Calculated properties

r2SCAN+U predicts that MnSnO4 (Cmmm) has a largest local moment of 2.65 μB, a net magnetization of 0.00 T and an E(lowest non-FM order) − E(FM) of -3.7 meV per magnetic atom.
GGA-PBE gives Fe2RhSi (F-43m) a largest local moment of 2.85 μB, a net magnetization of 1.17 T, a Fermi-level spin polarization magnitude of 52 % and an E(lowest non-FM order) − E(FM) of 109 meV per magnetic atom.
r²SCAN predicts that BaIr₂Zn (R-3m, #166) (remark: the magnetic order is undecided) has a largest local moment of 0.13 μB, a net magnetization of 0.04 T, a Fermi-level spin polarization magnitude of 44 % and an E(lowest non-FM order) − E(FM) of 1 meV per magnetic atom.
r²SCAN gives KCr₂SbO₆ (P6₃22, #182) a largest local moment of 2.18 μB, a net magnetization of 0.00 T and an E(lowest non-FM order) − E(FM) of -415 meV per magnetic atom.